Calculated properties

Formula & Case & Functional & Remark & C_Q(¹⁷O) [MHz] \\
\hline
a-InGaZnO$_4$ (cooling rate 3 K/ps) & O atom (bonded to 1 In, 1 Ga and 1 Zn; to 2 Ga and 1 Zn without the defect; 3.03 Å from the defect) at an O vacancy (charge 0; the missing O was bonded to 1 In, 1 Ga and 1 Zn; nearest metals In at 1.7 Å, Zn at 2.0 Å, Ga at 2.1 Å, Zn at 2.8 Å and Ga at 3.1 Å) & HSE06 on r2SCAN geometries & such values missed their lab check; a learned potential made the glass; it may ionize in a larger cell & 5.55 \\